First-principles data

[HSE06] K3TaPo3Se [R3m]: computed smallest valence-to-conduction band separation at the same k-point = 1.61 eV, computed SOC-corrected band gap = 1.19 eV, computed minimum direct band gap with spin-orbit coupling = 1.19 eV
[r2SCAN] C15b HfNi5: Hf-5d N(E_F) per eV per Hf atom = 0.29, Ni-3d N(E_F) per eV per Ni atom = 0.72
[r2SCAN] Mg2Ag3Zn3 [Pmmm]: elastic stiffness C11 = 114 GPa, elastic stiffness C12 = 54.5 GPa, elastic stiffness C13 = 79.7 GPa, elastic stiffness C22 = 118 GPa, elastic stiffness C23 = 75.2 GPa, elastic stiffness C33 = 84.3 GPa
[r2SCAN] In4Sn3 [P21/m], Mössbauer hyperfine parameters of 119Sn: site-averaged isomer shift δ_IS (CaSnO3 or SnO2 reference) = 2.52 mm/s
[r2SCAN] TiMoGe4 [Cmmm]: intensity reflection coefficient at 450 nm = 53 %, intensity reflection coefficient at 550 nm = 54 %, intensity reflection coefficient at 633 nm = 55 %, intensity reflection coefficient at 650 nm = 55 %
[r2SCAN] Nb4CAs2 [Pbam]: plasma frequency = 3.55 eV, rms electron group velocity at E_F = 4.22 ×10⁵ m/s, figure of merit ρ_0λ = 18.6 ×10⁻¹⁶ Ω m², lowest plasma frequency ω_p = 2.83 eV, largest principal value of ω_p = 4.37 eV, best-axis ρλ = 13.9 ×10⁻¹⁶ Ω m²
[HSE06] Rb2AgCuCl4 [Fddd]: computed bandgap energy = 3.5 eV
[r2SCAN+rVV10] La5CuBi3 [P63/mcm]: plasma frequency = 2.27 eV, rms electron group velocity at E_F = 2.76 ×10⁵ m/s, figure of merit ρ_0λ = 29.3 ×10⁻¹⁶ Ω m², lowest plasma frequency ω_p = 1.59 eV, largest principal value of ω_p = 3.23 eV, best-axis ρλ = 15.7 ×10⁻¹⁶ Ω m²